{"compound": "WMoSe4", "system": "sheet", "method": "DFT (r2SCAN)", "electron affinity (EA) [eV]": 3.73}
{"compound": "PbBi2Te4", "system": "2D form", "method": "DFT-PBE", "electron affinity (EA) [eV]": 4.45}
{"compound": "Li4OI2", "system": "2D form, +2.25% in-plane biaxial strain", "method": "hybrid DFT (HSE06)", "electron affinity (EA) [eV]": 1.34}
{"compound": "In2Ga2SSe3", "system": "2D form", "method": "RPBE", "remark": "doubtful", "electron affinity (EA) [eV]": 3.75}